Compound	Case	Functional	Remark	Result
a-SiO₂ (4.1 OH/nm²)	etch step (*O)SiF3 + HF(g) + MeOH(g) → *OH + CH3OH(g) + SiF4(g) (HF breaking the last Si-O back bond, with MeOH as the proton's relay; once the site has reacted with 2 HF), initial d(Si-F) = 1.56, 1.57, 1.57 Å and d(Si-O) = 1.60 Å at the reacting Si, 1.60 Å bond broken, cell area 1.45 nm²	rev-vdW-DF2//r2SCAN+rVV10	r2SCAN+rVV10 missed its lab check on barriers; a higher saddle may lie on the way; a lower path may exist; one patch of a glass that a learned potential made; one site of one small amorphous model; the saddle covers only a later part of the step; the surface is metastable, as it has a lower form	activation barrier with respect to the path's initial configuration 0.80 eV; barrier height relative to the separated reactants -0.53 eV
bare Ag(100) following oxygen adsorption, 12.0 × 10¹⁴ cm⁻² O added	reaction H2O(g) → O(surface) + H2(g), 1.33 nm^2 surface supercell	rev-vdW-DF2//r2SCAN+rVV10	r2SCAN+rVV10 missed its lab check; a rebuilt layer, which a real surface needn't reach	mean energy of reaction for building up this coverage from zero 1.96 eV
otherwise bare InP(111)A-(2 × 2) surface	reaction C(CH3)3* → H* + CH2C(CH3)2(g) (β-hydride elimination; the group's β H atom goes to the In atom that bore the alkyl) at two bonded surface atoms (In-C(CH3)3 and bare P), periodic surface cell, 1.80 nm²	r2SCAN+rVV10	not checked against measurements; the saddle covers only part of the step	barrier height with respect to the start of the path 1.48 eV; reverse reaction barrier relative to the adsorbed product state 0.87 eV
an O vacancy with added N near the interface of amorphous HfO2 on amorphous InGa3Zn2O8	5.8 Å into the amorphous HfO2 from interface 1	DFT-r2SCAN	one site in one model; shallow levels aren't counted; the defect moves or rebonds away from this site; includes a wider rearrangement of the stack; a more oxidized form may be more stable	lowest-formation-energy charge state with the Fermi level at the valence band edge of amorphous InGa₃Zn₂O₈ 5 e
a free-standing (01-11) film of 6 cation layers cut from hexagonal (P-3m1) La2O3	indexed on a 3.9 × 3.9 × 6.1 Å cell, 2×1 cell, with 3 NH3 taken up on each face per 55 Å² cell	r2SCAN on r2SCAN+rVV10 geometries	not checked against measurements; some molecules are loosely bound and turn easily; sensitive to the arrangement of H	magnitude of the vacuum-level step across the film 0.00 eV
glassy La₂Hf₂O₇	reaction La-O + NH3 → La-NH2 + H-O of one molecule with one La-O bond, transition state, at a typical 2.57 Å La–O bond, attacked La bonded to 6 O, leaving O to 4 La at 97°, 98° and 146° to the bond	r2SCAN+rVV10	a learned potential made the glass; other bonds change too; the attacked bond doesn't fully break; a higher saddle may lie on the way	imaginary normal-mode frequency with the remainder of the glass matrix immobilized 330 cm⁻¹; La–O distance for the scissile bond (attacked to departing atom) 3.30 Å; separation between the La under attack and the incoming molecule's N 2.51 Å; separation between the incoming molecule's N and the transferred H 2.81 Å; distance between the leaving O and the transferred H 0.97 Å
bare Ru(0001) following iodine adsorption, 4.0 × 10¹⁴ cm⁻² I added	0.76 nm^2 surface supercell	rev-vdW-DF2//r2SCAN+rVV10	r2SCAN+rVV10 missed its lab check on level shifts	vacuum level relative to the Fermi level 4.35 eV; shift in work function (ΔΦ) caused by the surface modification -0.88 eV
hafnon (hafnium(IV) silicate)	cobalt dopant on a hafnium site (Co_Hf), charge +1, spin 3, about C1 symmetry, nucleus: O with 1 Si at 1.67 Å and 1 Hf at 2.15 Å, 2.86 Å from the atom with the most spin	PBEsol on HSE06 geometries	a lower, rearranged state exists; the ground state is unsure	¹⁷O A_iso -3.43 MHz; anisotropic ¹⁷O hyperfine coupling constant b (A∥ = a + 2b) -11.1 MHz; C_Q(¹⁷O) -5.52 MHz; Voronoi atomic spin population ρ 0.494 electrons